First-principles data

bare AlN(10-10), ordered monolayer of the carboxylic acid C19H38O2 (R-COOH → RCOO* + H*, R = octadecyl, H* on a surface anion), 3.24 molecules per nm², 1 per cell | BEEF-vdW on rev-vdW-DF2 geometries (remark: not checked against measurements) | per-molecule reaction energy ΔEr (from the uncoated surface and gaseous reactant, ΔEr < 0 favorable) -5.56 eV
clean NiSi(010) surface (indexed in Pnma with b as the shortest axis), Zr atom (bonded to 4 N, and to Ni and Si of the surface) of intact adsorbed Zr(NEtMe)4, coverage 0.44 per nm² | r2SCAN ΔSCF on r2SCAN+rVV10 geometries (remark: its lab check passed, but had no case like this; the thin slab distorts; the surface is metastable, as it has a lower form; partly dissociated, with a bond stretched by over 18%; its calibration, in a metal, may not carry over; less sure for a transition metal in a compound) | Zr 3d5/2 BE (vs. EF, one-point calibration to experiment) 180.70 eV
the reaction SiH2I2* → SiH2I* + I* on Ni-terminated δ-Ni2Si(100) (axes b < a < c) precovered with 5.7 I per nm², 1.05 nm² cell | r2SCAN+rVV10//rev-vdW-DF2 (remark: the same calculation in rev-vdW-DF2 missed its lab check on clean surfaces' barriers; a lower path, on which other bonds change too, may exist) | apparent activation energy relative to the gas-phase reactant -0.48 eV | transition-state energy relative to that on the clean surface, both referenced to the gas phase 2.03 eV
amorphous HfO2 with 6.7 F per nm², O atom (bonded to H and C, and to Hf of the surface; donating an H bond to F) of intact adsorbed EtOH, coverage 0.84 per nm² | PBEsol ΔSCF on r2SCAN+rVV10 geometries (remark: its lab check passed, but had no case like this; one small patch, and a learned potential made the glass; the surface is metastable, as it has a lower form; a bond of the surface opens) | EB(O 1s) (adsorbate-free surface E_vac = 0, calibrated to one experimental line) 539.24 eV | ΔEB(O 1s) relative to the substrate line 3.46 eV
clean Si(001)-2×1, calculated in a cell of four dimers, neutral C atom on Si's site, 1.18 nm² cell | HSE06-D3(BJ)//r2SCAN+rVV10 (remark: its k-points omit Γ, so the gap may be too wide) | computed HOMO–LUMO gap of the slab, surface states included, C in the second layer 0.68 eV | E_HOMO − E_vac of the slab with C in the second atomic layer -5.23 eV | lowest unoccupied level of the slab with C in the second atomic layer, relative to vacuum -4.54 eV
wurtzite GaN, zinc–sulfur defect pair (Zn_Ga–S_N), charge 0, Cs symmetry, local vibrational mode: the 3rd highest of 3, in a phonon gap | r²SCAN (remark: its lab check passed, but had no case like this) | harmonic isotope shift for ³²S → ³⁴S at the S atom of the defect -8.2 cm-1
gaseous InMe(NCO), name: (isocyanato)(methyl)indium | binary-encounter-Bethe (BEB) theory on G0W0 levels//ωB97X-D3(BJ) (remark: this method missed its lab check) | peak total electron-impact ionisation cross-section 12.5 Å²
clean InP(110), surface In atom (bonded to 3 P, and to O of the adsorbate; 0.4 Å below the adsorbate-free surface's top heavy atom) beside intact adsorbed hexafluoroacetylacetone (enol), coverage 0.68 per nm² | r2SCAN ΔSCF on r2SCAN+rVV10 geometries (remark: its lab check passed, but had no case like this; its calibration, in a metal, may not carry over) | EB(In 3d5/2) (adsorbate-free surface E_vac = 0, calibrated to one experimental line) 449.01 eV
Si_C near the 4H-SiC(1-100)/SiO2 interface, 5.6 Å into the 4H-SiC from interface 2, at a site bonded to 4 Si | TASK (remark: one site in one model; the same calculation in HSE06 missed its lab check) | ε(+1/0) − E_VBM, 4H-SiC 0.13 eV
gaseous ZnCpEt, name: (cyclopentadienyl)(ethyl)zinc | binary-encounter-Bethe (BEB) theory on G0W0 levels//ωB97X-D3(BJ) (remark: this method missed its lab check) | peak total electron-impact ionisation cross-section 21.0 Å²
AlN in the flat-layer P6_3/mmc-type hexagonal structure (planarity imposed), with Be on 25% and Hf on 25% of cation sites, stress-free, one quasi-random Al24Be12Hf12N48 cell | r2SCAN+rVV10 (remark: not checked against measurements) | energy relative to the wurtzite phase 147.0 meV per formula unit
Ga vacancy near the interface of SiO2 on polar GaN, 3.9 Å into the GaN from interface 2, the N face, (000-1), of GaN against SiO2, at a site bonded to 4 N | HISS (remark: one site in one model; the defect moves or rebonds away from this site; the same calculation in HSE06 missed its lab check) | Hubbard U of the defect level, U_eff, with q = 0 as the middle charge state 1.21 eV
a-GaZnO (Ga:Zn = 2:1), Zn atom (bonded to 4 O; 3.79 Å from the defect) at an O vacancy (charge +2; the missing O was bonded to 2 Ga and 1 Zn; nearest metals Ga at 1.9 Å, Ga at 2.0 Å, Zn at 2.0 Å, Zn at 3.2 Å and Ga at 3.3 Å) | LAK on r2SCAN geometries (remark: such values missed their lab check; a learned potential made the glass; includes a lasting rearrangement of the glass) | ⁶⁷Zn quadrupole coupling constant (C_Q) -17.7 MHz
zinc-blende GaAs in F-43m, Ir on Ga's site, charge 0, spin 1, about Cs symmetry, nucleus: As with 1 Ir at 2.41 Å and 3 Ga at 2.46 to 2.47 Å, 2.41 Å from the atom with the most spin | DD-PBE0 on HSE06 geometries (remark: the ground state is unsure) | eQV_zz/h at the ⁷⁵As nucleus -16.5 MHz | net unpaired spin inside the atomic Voronoi polyhedron 0.156 electrons
zinc-blende GaP in F-43m, O on P's site next to Zn on Ga's site, charge -1, spin 1/2, about Cs symmetry | DD-PBE0 on HSE06 geometries (remark: this charge is never the stable one) | total net spin on gallium atoms 0.55 electrons | total net spin on oxygen atoms 0.10 electrons | total net spin on phosphorus atoms 0.33 electrons | total net spin on zinc atoms 0.02 electrons
Ni in Fm-3m, interstitial I, ferromagnetic, another low site, I takes a site of Ni and pushes that atom out, I next to 12 Ni, host Ni displaced off the lattice sites, 0.36 Å from the nearest ideal Ni site | RPBE (remark: rough, from a coarse k-mesh) | relaxation volume 32.8 Å3